Formula; System; Theory; Remark; Result
reaction Al(CH3CH(CH2)CH3)I* → AlI* + CH3CH(CH2)CH3* on Al-terminated θ-CuAl2(001); -; rev-vdW-DF2; -; "d(Al–C) at the transition state for the bond being cleaved 2.88 angstrom; magnitude of the imaginary vibrational wavenumber at the saddle point, slab kept rigid 72 1/cm; zero-point energy correction to the forward activation energy -0.03 eV"
the reaction Al(CH3CH(CH2)CH3)2(CH3)* → Al(CH3CH(CH2)CH3)(CH3)* + CH3CH(CH2)CH3* on Al-terminated Al3Ti(110); -; rev-vdW-DF2; -; "d(Al–C) at the transition state for the bond being cleaved 2.26 angstrom; magnitude of the imaginary vibrational wavenumber at the saddle point, slab kept rigid 90 1/cm; q_Bader(ads) at the TS -0.57 e; zero-point energy correction to the forward activation energy -0.02 eV"
scission of surface-bound AlH(CH2CHCH2) into surface-bound AlH and CH2CHCH2 on the Al/Ni termination of NiAl(110); -; rev-vdW-DF2; -; "d(Al–C) at the transition state for the bond being cleaved 3.16 angstrom; magnitude of the imaginary vibrational wavenumber at the saddle point, slab kept rigid 61 1/cm; q_Bader(ads) at the TS 0.03 e; zero-point energy correction to the forward activation energy -0.05 eV"
reaction Al(EtCp)* → Al* + (EtCp)* on Al/Co-terminated CoAl(110); -; rev-vdW-DF2; DFT didn't follow the whole path; "d(Al–C) at the transition state for the bond being cleaved 2.63 angstrom; magnitude of the imaginary vibrational wavenumber at the saddle point, slab kept rigid 37 1/cm; q_Bader(ads) at the TS 0.38 e; zero-point energy correction to the forward activation energy -0.12 eV"
fragmentation of the adsorbed aluminum amidinate Al(Me-amd)(CH3) into Al(Me-amd)* + CH3* on Al3Sc(111) terminated by a layer of aluminum and scandium atoms; Me-amd: N,N'-dimethylacetamidinate; rev-vdW-DF2; -; "d(Al–C) at the transition state for the bond being cleaved 2.48 angstrom; magnitude of the imaginary vibrational wavenumber at the saddle point, slab kept rigid 111 1/cm; q_Bader(ads) at the TS -0.70 e; zero-point energy correction to the forward activation energy -0.03 eV"
reaction Al(C2H5)(Cp)* → Al(Cp)* + C2H5* on Al-terminated γ-TiAl(110); -; rev-vdW-DF2; the saddle has no imaginary mode on a rigid slab; "d(Al–C) at the transition state for the bond being cleaved 2.50 angstrom; q_Bader(ads) at the TS -0.94 e; zero-point energy correction to the forward activation energy -0.01 eV"
the reaction Al(CH3)3* → Al(CH3)2* + CH3* on Mo(110) precovered with 5.3 Br per nm²; 1.12 nm² cell; rev-vdW-DF2; the layer rearranges into a higher form than its reference, and a lower one may exist; "d(Al–C) at the transition state for the bond being cleaved 3.01 angstrom; magnitude of the imaginary vibrational wavenumber at the saddle point, slab kept rigid 230 1/cm; q_Bader(ads) at the TS -0.15 e; zero-point energy correction to the forward activation energy -0.02 eV"
step in which adsorbed Ta(CH3)3Cl and adsorbed AlH(CH3)2Cl react to give adsorbed Ta(CH3)4Cl and adsorbed AlH(CH3)Cl on Al-terminated Al3Ta(110); -; rev-vdW-DF2; close to its periodic image, so may depend on the cell's size; "d(Al–C) at the transition state for the bond being cleaved 3.21 angstrom; Ta-C bond length in the transition state (forming bond) 3.27 angstrom; magnitude of the imaginary vibrational wavenumber at the saddle point, slab kept rigid 87 1/cm; q_Bader(ads) at the TS -2.62 e; zero-point energy correction to the forward activation energy 0.03 eV"